Computed values

With hybrid DFT (HSE06), we obtain for CdLaIn4 [P4/mmm, #123] a lowest optical phonon at the zone centre (negative if imaginary) of 40.55 cm⁻¹.

Calculations on CoIrV [P63/mmc, #194] ((0001) plane strained biaxially by +1.5%) with MS2 yield a density of states within about 0.2 eV of the Fermi level of 0.658 states/eV per atom.

With hybrid DFT (HSE06), we obtain for HfTi2AlB [P4/mmm] a density of states within about 0.2 eV of the Fermi level of 0.421 states/eV per atom, a shear modulus (Hill average) of 111.3 GPa, a Young's modulus (Hill average) of 264.1 GPa, an elastic constant C11 of 329.8 GPa, an elastic constant C12 of 51.12 GPa and an elastic constant C13 of 36.77 GPa.

With B3LYP+SOC, we obtain for Ga2In2PSbAs2 [Pm, #6] a volume of 27.7 Å³/atom.

Calculations on GaLuF6 [R-3, #148] with DFT (PBEsol) yield a volume of 15.6 Å³/atom.

With TPSSh, we obtain for alpha-GeTe [R3m] (+2% uniaxial strain along [11-20]) a theoretical smallest direct gap of 1.126 eV.

With DFT (PBEsol), we obtain for PtRu2 [P-6m2, #187] a volume of 13.9 Å³/atom.

With DFT (r2SCAN), we obtain for Pt2Ti2GeSi [R3m, #160] a formation energy of -1.03 eV/atom.

With rev-vdW-DF2, we obtain for CuBa2 [I4/mmm, #139] a density of states within about 0.2 eV of the Fermi level of 0.903 states/eV per atom and a mean Fermi velocity of 4.005 10⁵ m/s.

With DFT (PBEsol), we obtain for PtIrTi [P63/mmc, #194] a bulk modulus of 266 GPa.

With hybrid DFT (HSE06), we obtain for BiMoBaO6 [P312, #149] a density of states within about 0.2 eV of the Fermi level of 0.219 states/eV per atom.

Calculations on AlIrRuHf [F-43m, #216] with DFT (LDA) (remark: without LO-TO splitting) yield a highest zone-center phonon of 288 cm-1.

Calculations on Hf2PbBaO6 [Cm, #8] with HISS yield an electron effective mass of 0.56 m_e.

Calculations on FeCs2F5 [P4/mmm, #123] with r2SCAN+rVV10 yield a formation energy of -2.94 eV/atom.

With DFT (PBEsol), we obtain for NbMg4S4O [Cm, #8] a volume of 15.6 Å³/atom.

With r2SCAN+rVV10, we obtain for NbTl2RbSe4 [I-42m, #121] (pressure: 2 GPa) a volume of 29.5 Å³/atom.

Calculations on ordered InP0.5Sb0.5 [P3m1, #156] with PET-MAD-S 1.6 (machine-learned potential) yield a volume of 30.1 Å³/atom.

With DFT (r2SCAN), we obtain for GaGeIO6 [P312, #149] (fixed GaPbIO6 cell) a theoretical band gap of 2.21 eV.

Calculations on AuNaRb3ICl2 [Pm, #6] with hybrid DFT (HSE06) (remark: without LO-TO splitting) yield a highest zone-center phonon of 141 cm-1.

With DFT (PBEsol), we obtain for ZnSrO2 [Cmcm, #63] (fixed BaZnO2 cell) (remark: without LO-TO splitting) a highest zone-center phonon of 575 cm-1.

Calculations on CuRb2Cs3Sb2 [R-3m, #166] (+4.5% [0001]/[11-20] shear strain) with DFT (r2SCAN) yield a lowest optical phonon at the zone centre (negative if imaginary) of 31.65 cm⁻¹, a mean electronic relative permittivity of 6.068 and a long-wavelength refractive index (mean over directions) of 2.463.

Calculations on CdMgSTe [Pmm2, #25] (-4.5% (001) biaxial strain, out-of-plane dimension fixed) with DFT (r2SCAN) yield a theoretical band gap of 1.52 eV.

Calculations on ordered In0.5Ga0.5S [R3m, #160] ((0001) plane strained biaxially by -2%) with HSE06+D3(BJ) yield a theoretical band gap of 2.44 eV.

With rVV10, we obtain for GaBrI2 [P-1, #2] a formation energy of -0.90 eV/atom.

With BEEF-vdW, we obtain for Fe2IrZn [P4/mmm] a theoretical band gap of 0.00 eV.

Calculations on Na2K4PAs [P-6m2, #187] with PET-MAD-S 1.6 (machine-learned potential) yield a volume of 31.4 Å³/atom.

With DFT (PBEsol), we obtain for CdMg2Pd9 [P-3m1, #164] a lowest optical phonon at the zone centre (negative if imaginary) of 77.66 cm⁻¹.

With DFT (r2SCAN), we obtain for AlGaInAs3 [Imm2, #44] a hole mass (harmonic mean over directions) of 0.163 m_e.

Calculations on WCu2 [I4/mmm] with BEEF-vdW yield a lowest optical phonon at the zone centre (negative if imaginary) of 133.6 cm⁻¹.

Calculations on Ga3AuBa [I4mm, #107] with PET-MAD-S 1.6 (machine-learned potential) yield an elastic constant C44 of 38.57 GPa, a Poisson's ratio (Hill average) of 0.279, a longitudinal speed of sound in a polycrystal of 3.558 km/s, a transverse speed of sound in a polycrystal of 1.969 km/s and an elastic Debye temperature of 230.8 K.

With DFT (PBEsol), we obtain for Ta2Sr2O7 [C2/m, #12] a lowest optical phonon at the zone centre (negative if imaginary) of 73.29 cm⁻¹, a mean electronic relative permittivity of 3.311, a mean lattice thermal conductivity at 300 K of 3.584 W/(m K), a mean lattice thermal conductivity at 300 K with a single isotope of each element of 3.587 W/(m K) and a long-wavelength refractive index (mean over directions) of 1.820.

With hybrid DFT (HSE06), we obtain for Zn2Cu4Si2Se5S3 [P1, #1] a lattice constant a of 6.328 Å, a lattice constant b of 6.728 Å, a lattice constant c of 7.624 Å, a density of 4.769 g/cm³, a mean distance to the nearest neighbour of 2.255 Å and a mean distance from Si to its 4 nearest neighbours of 2.236 Å.